Calculated properties

We ran r2SCAN, with independent particles on B$_2$Co$_3$ (space group P4/mbm) and found that its extinction coefficient κ of the film at a wavelength of 248 nm is 1.98 and its real part of the film's complex refractive index at 248 nm is 2.25.